First-principles data

polar orthorhombic (Pca21) Hf0.5Zr0.5O2 with Lu on 6.25% of the cation sites and compensating vacancies on 1.56% of the O sites, stress-free, one quasi-random Hf15Zr15Lu2O63 cell, uniform polarization reversal with oxygen crossing the cation planes, through Pbcm by r2SCAN+rVV10 => cell volume per cation at the saddle point 32.97 Å3, calculated VBM–CBM gap (at the transition state) 3.7 eV
polar orthorhombic (Pca21) ZrO2 with Fe on 12.5% of the cation sites and compensating vacancies on 3.12% of the O sites, stress-free, one quasi-random Zr28Fe4O62 cell by r2SCAN+rVV10 => average volume per cation 33.70 Å3, mean polar shift of the anions from ideal fluorite positions 0.247 Å, total spin moment of the supercell, FM-initialized 20 μB